a free-standing (010) film of 6 cation layers cut from monoclinic (P21/c) ZrO2 (with 2 HF taken up on each face per 27 Å² cell) was studied in one-shot HSE06 on r²SCAN+rVV10 orbitals and geometries (remark: not checked against measurements; sensitive to the arrangement of H; the k-mesh can miss a band edge), where its IP (average of both sides) equals 8.43 eV, its electron affinity averaged over both surfaces equals 2.94 eV and its calculated bandgap energy (counting any surface states) equals 5.49 eV.
Within HSE06 on r²SCAN geometries, an O atom (bonded to 2 Ga and 1 Zn; 2.62 Å from the defect) at an O vacancy (charge 0; the missing O was bonded to 1 In, 1 Ga and 2 Zn; nearest metals Ga at 1.4 Å, Zn at 1.4 Å, In at 2.5 Å, Zn at 2.7 Å and Zn at 3.4 Å) in amorphous In-Ga-Zn oxide (In:Ga:Zn = 1:3:2) (remark: such values missed their lab check; a learned potential made the glass) is found to have a nuclear quadrupole coupling constant C_Q of ¹⁷O of 4.42 MHz.
AuI⁻ formation by electron attachment to gas-phase AuI2 with loss of a neutral iodine atom was studied in ωB97M-V//ωB97X-D3(BJ) (remark: not checked against measurements), where its thermochemical threshold at 0 K equals -0.38 eV.
The reaction [C6H5S]* + MoO2Cl2 → Cl* + [C6H5S]MoO2Cl at a full inhibitor layer of benzenethiol (bound by PhSH + NH2* → C6H5S* + NH3; 3.4 per nm²), less one molecule per cell, on amorphous Si3N4 surface with 4.3 NH2 nm⁻² and 4.3 NH nm⁻² (A = 1.16 nm², P = 10 Pa) was studied in transition-state theory on ωB97M-V//r²SCAN+rVV10 (remark: not checked against measurements; its edge-sharing tetrahedra may be unusually reactive; one patch of a glass that a learned potential made; the slab has a lower form; with estimated vibrations), where its common logarithm of the net per-site reaction rate in s⁻¹ at 250 °C, competition from other reactions ignored equals -11.7, its common logarithm of the net per-site reaction rate in s⁻¹ at 400 °C, competition from other reactions ignored equals -9.1 and its common logarithm of the net per-site reaction rate in s⁻¹ at 550 °C, competition from other reactions ignored equals -7.5.